HfPt2Cu [I4/mmm]
functional: PBEsol
density of states within about 0.2 eV of the Fermi level: 0.362 states/eV per atom
mean Fermi velocity: 5.901 10⁵ m/s
shear modulus (Hill average): 87.09 GPa
Young's modulus (Hill average): 231.2 GPa
elastic constant C11: 283.8 GPa
elastic constant C12: 192.4 GPa